Calculated properties

compound; functional; remark; segregation energy from the same defect in bulk WSi2 (negative if bound) [eV]
diffusion of the pair of substitutional Zr and a vacancy on Si sites along the (114)[1-10] symmetric tilt grain boundary in C11b WSi2; DFT-r2SCAN; "not checked against measurements; may be too low, as the bulk's cell is small"; -4.66